{"formula": "diffusion of Zr along the (101̄2)[12̄10] symmetric tilt GB in hcp Ru", "xc": "PBEsol", "remark": "the same calculation in r2SCAN missed its lab check", "activation energy for migration of the Zr–vacancy pair on Ru sites along [12̄10] [eV]": 2.52, "activation energy for migration of the Zr–vacancy pair on Ru sites along [101̄1̄] [eV]": 3.54}